compound & system & method & remark & core-level Fe 2p3/2 binding energy (from the Fermi level, calibrated to one measured line) [eV] \\
\hline
clean Cu(111) surface & Fe atom (in C4FeO4; bonded to 4 C, and to 3 Cu of the surface) of reacted Fe(CO)5 (split into C4FeO4 (on Cu) and CO (on Cu)), coverage 1.14 per nm² & PBEsol ΔSCF on r2SCAN+rVV10 geometries & its lab check passed, but had no case like this; its calibration, in a metal, may not carry over; other products may be lower; less sure for a transition metal in a compound & 707.88 \\